Simulation summary

Calculations on the Ca_Al–Si_Al pair in alpha-Al2O3 (space group R-3c) (charge -2, C1 symmetry) with RPBE at r2SCAN's lattice yield an average distance between the defect Si atom and 2 neighboring O atoms of 1.696 Å.
With r2SCAN on HSE06 geometries, we obtain for Nb on Hf's site next to Zr on Hf's site in monoclinic HfO2 (space group P21/c) (charge 0, spin 1/2, about C1 symmetry, nucleus: Hf with 7 O at 2.04 to 2.24 Å, 3.41 Å from the atom with the most spin) (remark: hardly checked against measurements for such a metal; the isotropic part lacks core polarization) an A_iso(¹⁷⁷Hf) of 19.9 MHz and a ¹⁷⁷Hf anisotropic hyperfine parameter b (A∥ = a + 2b) of 0.35 MHz.
Calculations on an In atom (bonded to 5 O; 3.53 Å from the defect) at an O vacancy holding two H (charge 0; as two H on metals; the missing O was bonded to 4 In; nearest metals In at 2.2 Å, In at 2.2 Å, In at 2.2 Å, In at 2.4 Å and In at 3.7 Å) in non-crystalline In-Ga oxide of metal composition In:Ga = 3:1 with HSE06 on r2SCAN geometries (remark: such values missed their lab check, which had only other elements; a learned potential made the glass) yield a ¹¹⁵In C_Q of 314 MHz.
Calculations on a Zn atom (neighbours O at 1.91, 2.01 and 2.13 Å; H at 1.63 Å; nearest metal Zn at 2.69 Å; 1.63 Å from the defect) at an O vacancy holding one H (charge -1; as H on metal; the missing O was bonded to 1 Ga and 2 Zn; nearest metals Ga at 1.5 Å, Zn at 1.5 Å, Zn at 1.9 Å, Zn at 3.1 Å and Zn at 3.2 Å) in non-crystalline Ga-Zn oxide of metal composition Ga:Zn = 1:5 with r2SCAN (remark: not checked against measurements; a learned potential made the glass; it may ionize in a larger cell; metals trap two of the electrons, and in HSE06 such forms are almost never as stable as charge +1; without the cell's charged background, about 0.2 eV higher per unit of positive charge; with the core hole its sign may differ) yield an initial-state Zn 1s binding energy relative to the average for zinc in the defect-free film of 0.21 eV and an initial-state Zn 1s core-level binding energy shift relative to the same atom in the defect-free structure of 0.36 eV.
With r2SCAN+rVV10//rev-vdW-DF2, we obtain for the reaction CH3N* → CH2N* + H* on Al-terminated Ni2Al3(10-11) (remark: not checked against measurements) a ΔEr (each adsorbed species calculated separately) of -0.03 eV.
Calculations on interstitial He at the 90° Shockley partial in Ge (space group Fd-3m) (Burgers vector 1/6⟨112⟩, line along ⟨110⟩, glide plane (111), core structure: glide set, with the single-period reconstruction, one defect per 16.1 Å of line) with r2SCAN (remark: this method missed its lab check in Si; the clean core has a lower form, which was corrected for) yield a segregation energy to the dislocation for charge state 0, sign chosen so that positive means attraction of 0.32 eV.
With LAK on r2SCAN geometries, we obtain for a Ga atom (with a share of the trapped electrons; neighbours O at 1.89, 1.90 and 1.90 Å; nearest metal Ga at 2.44 Å; 3.6 Å from the defect) at interstitial H (charge -1; as a hydroxyl; nearest metals Ga at 2.4 Å, Ga at 2.5 Å, Ga at 2.6 Å, Ga at 2.6 Å and Ga at 2.9 Å) in amorphous Ga2O3 (remark: such values missed their lab check; a learned potential made the glass; metals trap two of the electrons; includes a lasting rearrangement of the glass) a ⁷¹Ga NMR quadrupolar coupling parameter C_Q of -28.9 MHz and an EFG asymmetry parameter η of 0.36.
With HSE06 ΔSCF on r2SCAN+rVV10 geometries, we obtain for an N atom (in a molecule with no bond to the surface; bonded to 2 C and Sn; accepting an H bond from N; one of 4 alike) of intact adsorbed Sn(NMe2)4 on β-Si3N4(0001) with 6.0 NH2 and 6.0 NH per nm² (coverage 0.67 per nm²) (remark: its lab check passed, but had no case like this) a N 1s binding energy (referenced to the vacuum level of the adsorbate-free surface, calibrated to one measured line) of 402.97 eV and a ΔBE(N 1s) vs. the substrate peak of 2.54 eV.
Calculations on the reaction Ni(acac)2* → Ni(acac)* + acac* on Al/Ni-terminated NiAl(110) precovered with 11.0 H per nm² (1.64 nm² cell, acac: acetylacetonate) with RPBE//rev-vdW-DF2 (remark: the saddle has no imaginary mode on a rigid slab; DFT didn't follow the whole path; the saddle is mainly another motion than the bond's breaking; the reactant is unbound in this method, so this means little) yield an activation energy from the adsorbed reactant of 0.41 eV.
Calculations on a surface Rh atom (bonded to 9 Rh, and to I of the adsorbate; level with the adsorbate-free surface's top heavy atom; one of 7 alike) beside reacted TiI4 (split into I3Ti (on Rh) and I (on Rh)) on clean Rh(111) surface (coverage 1.01 per nm²) with r2SCAN ΔSCF on r2SCAN+rVV10 geometries (remark: its lab check passed, but had no case like this; other products may be lower) yield a binding energy of the Rh 3d5/2 photoemission line (zero at the Fermi level, calibrated using one measured line) of 306.87 eV, a ΔBE(Rh 3d5/2) vs. the substrate peak of -0.35 eV, a Rh 3d5/2 core-level shift excluding final-state screening, relative to the same line of the substrate of -0.46 eV and a final-state contribution to the Rh 3d5/2 core-level shift relative to the substrate peak of 0.11 eV.
Calculations on zirconium substituting for a single nickel atom 4.4 Å beneath the nickel-terminated (100) surface of delta-Ni2Si (axes b < a < c) with BEEF-vdW on rescaled rev-vdW-DF2 geometries (remark: the same calculation in rev-vdW-DF2 missed its lab check on pure metals; the clean slab may be magnetic) yield a Zr-on-Ni substitutional formation energy E_form with chemical potentials from the elemental solids (Ni ferromagnetic) of 0.58 eV.
Calculations on the reaction RuCp2* → Ru(Cp)* + (Cp)* on Ru(10-15) precovered with 8.9 CO per nm² (1.69 nm² cell) with rev-vdW-DF2 (remark: this method missed its lab check on clean surfaces' barriers; an adsorbate's ring lies on the surface, and has nearly left its metal; the saddle has no imaginary mode on a rigid slab) yield an activation energy from the adsorbed reactant of 1.10 eV.
Calculations on WF6 adsorbed on Si-terminated tetragonal WSi2(112) precovered with 3.2 N(CH3)2 per nm² (1.24 nm² cell) with rev-vdW-DF2 yield a minimum bond length from adsorbed-species fluorine to surface silicon of 1.77 Å and a longest W–F bond in the adsorbed species of 2.21 Å.
Calculations on dissolved Ni in TiSi2 (space group Cmcm) (rich limits set by the pure elements or spontaneous vacancies, ignoring other compounds) with r2SCAN (remark: not checked against measurements) yield an equilibrium activation energy for diffusion by the interstitial mechanism, relative to its most stable site (Ti-rich limit) of 4.52 eV and an equilibrium activation energy for diffusion by the interstitial mechanism, relative to its most stable site (Si-rich limit) of 3.81 eV.
With r2SCAN, we obtain for an O atom (bonded to 2 In and 2 Zn; 3.28 Å from the defect) at two interstitial H from a split H2 (charge 0; as one H on metal and a hydroxyl; the metals nearest to either H are Zn at 1.6 Å, Zn at 2.4 Å, Zn at 2.5 Å, In at 2.6 Å and In at 2.7 Å) in amorphous In-Zn oxide (In:Zn = 1:5) (remark: such values missed their lab check; a learned potential made the glass; includes a lasting rearrangement of the glass) a ¹⁷O NMR quadrupolar coupling parameter C_Q of -3.11 MHz and an EFG asymmetry parameter η of 0.55.
Calculations on a single W adatom on 1 ML pseudomorphic Ru/Mo(110) with transition-state theory on r2SCAN+rVV10 (remark: not checked against measurements; probably depends on the cell's size; the added element's arrangement is assumed; the prefactor is assumed, and may be tenfold off) yield an adatom hop rate per path along the easy diffusion direction at 25 °C of 11 s⁻¹, an adatom hop rate per path along the easy diffusion direction at 100 °C of 3200 s⁻¹, an adatom hop rate per path along the easy diffusion direction at 250 °C of 2.2e+06 s⁻¹ and an adatom hop rate per path along the easy diffusion direction at 400 °C of 8.8e+07 s⁻¹.